{"compound": "TiV4W2", "space_group": "P1", "method": "DFT (r2SCAN)", "average partial charge on titanium by Bader partitioning [e]": 0.98, "average partial charge on vanadium by Bader partitioning [e]": 0.37, "average partial charge on tungsten by Bader partitioning [e]": -1.23}
{"compound": "(C6H4S4)(C6O2I4)", "space_group": "P-1, #2", "method": "r2SCAN+rVV10", "sulfur 3p occupation number per atom": 3.7, "barycentre of the filled part of the S 3p band referenced to the valence band edge E_v [eV]": -5.19, "iodine 5p occupation number per atom": 4.9, "barycentre of the filled part of the I 5p band referenced to the valence band edge E_v [eV]": -2.91}
{"compound": "Nb3SeBr6Cl", "space_group": "P3m1, #156", "method": "r2SCAN+rVV10", "energy separation between the two highest valence bands [eV]": 0.00}
{"compound": "K3CmF8", "space_group": "I4/mmm, #139", "method": "DFT (r2SCAN)", "in-plane electron effective mass m*_ab [mₑ]": 16, "c-axis electron effective mass [mₑ]": 23}
{"compound": "UCu4Ba2Se6", "space_group": "P21/c, #14", "method": "hybrid DFT (HSE06)", "calculated minimum direct band gap [eV]": 2.08}
{"compound": "Sc5Ga2Bi2", "space_group": "Cmce", "method": "DFT (r2SCAN)", "calculated band gap [eV]": 0.00}
{"compound": "Mo2MnMgN4", "space_group": "P2/c, #13", "method": "DFT (r2SCAN)", "net magnetization [Bohr magnetons per atom]": 0.00}
{"compound": "AlInZn2Sr", "space_group": "I4mm, #107", "method": "DFT (r2SCAN)", "crystallographic density D_x [g/cm3]": 5.31}
{"compound": "In3Ag2IrY3", "space_group": "P-62m, #189", "method": "DFT (r2SCAN)", "lightness (L*)": 78, "redness (a*)": -4, "b*": 8, "metric chroma C*_ab": 9}
{"compound": "ZnRu2Hf", "space_group": "P4/mmm, #123", "method": "DFT (r2SCAN)", "absolute value of eQV_zz/h at the ruthenium nucleus [MHz]": 2.91, "highest-frequency Ru NQR line [MHz]": 0.872, "principal component of the electric field gradient at the zinc site [×10²¹ V/m²]": 0.02}
{"compound": "CdSr2SbP", "space_group": "Cmc21, #36", "method": "r2SCAN+rVV10", "energy above the hull (EAH) [meV atom⁻¹]": 3, "cohesive energy (E_coh) [eV atom⁻¹]": 3.37, "crystallographic density D_x [g/cm3]": 4.88, "energy of formation including the spin-orbit interaction [eV atom⁻¹]": -1.061}
{"compound": "PdNi2O4", "space_group": "Cmmm, #65", "method": "r2SCAN+U", "m_e*[010] [mₑ]": 0.66, "effective electron mass in the a direction [mₑ]": 0.86, "c-axis electron effective mass [mₑ]": 1.1}
{"compound": "PtY7S5", "space_group": "Cmcm, #63", "method": "DFT (r2SCAN)", "shortest Y–S bond length [Å]": 2.71, "shortest Y–Pt bond length [Å]": 2.85}
{"compound": "ReAcK2O6", "space_group": "Fm-3m, #225", "method": "DFT (r2SCAN)", "rhenium 5d occupation number per atom": 3.8, "barycentre of the filled part of the Re 5d band referenced to the valence band edge E_v [eV]": -4.59, "oxygen 2p occupation number per atom": 4.8, "barycentre of the filled part of the O 2p band referenced to the valence band edge E_v [eV]": -1.91}
{"compound": "NiMgCaF6", "space_group": "P-31c, #163", "method": "r2SCAN+U", "nickel 3d occupation number per atom": 8.1, "barycentre of the filled part of the Ni 3d band referenced to the valence band edge E_v [eV]": -1.34, "fluorine 2p occupation number per atom": 5.8, "barycentre of the filled part of the F 2p band referenced to the valence band edge E_v [eV]": -2.66}
{"compound": "Ba2VO9P2", "space_group": "C2/c, #15", "method": "r2SCAN+U", "shear modulus μ [GPa]": 31.3, "Young's modulus E [GPa]": 79.4, "Poisson's ratio (μ)": 0.27, "crystallographic density D_x [g/cm3]": 4.12, "K [GPa]": 56.0, "universal anisotropy": 0.61}
{"compound": "CsAgV2Cl8", "space_group": "P-3", "method": "r2SCAN with spin–orbit coupling", "vanadium orbital moment m_orb for S ∥ c [μ_B]": -0.030, "V orbital magnetic moment (spin quantization axis along a) [μ_B]": -0.029}
{"compound": "MnZr2Hf3", "space_group": "Cmmm, #65", "method": "DFT (r2SCAN)", "mean atomic volume [A^3/atom]": 20.5}
{"compound": "EuPb2SbO6", "space_group": "R-3, #148", "method": "DFT (r2SCAN)", "mean atomic volume [A^3/atom]": 14.8}
{"compound": "CoPt9Cu2", "space_group": "P4/mmm", "method": "DFT (r2SCAN)", "logarithmic volume derivative of the magnetic moment": 0.40, "K [GPa]": 244}
{"compound": "C19H12Cl2N2O4", "space_group": "P-1, #2", "method": "r2SCAN+rVV10", "shortest H–O bond length [Å]": 1.03, "shortest C–H bond length [Å]": 1.08, "shortest O–N bond length [Å]": 1.23, "shortest C–N bond length [Å]": 1.29, "shortest C–O bond length [Å]": 1.32, "distance between nearest carbon atoms [Å]": 1.38}
{"compound": "YW2Si2", "space_group": "I4/mmm", "method": "DFT (r2SCAN)", "interband ε_2 averaged over 800–2500 nm": 29}
{"compound": "B2 ZnPd", "space_group": "Pm-3m, #221", "method": "DFT (r2SCAN)", "N(E_F) [per eV per atom]": 0.39}
{"compound": "CsCOF3", "space_group": "P21/c", "method": "r2SCAN shifted to the HSE06 gap", "static refractive index n(0)": 1.44, "ion-clamped dielectric constant": 2.06, "589 nm refractive index": 1.44, "long-wavelength birefringence": 0.024, "birefringence Δn at 589 nm": 0.025, "Abbe number V_d": 93}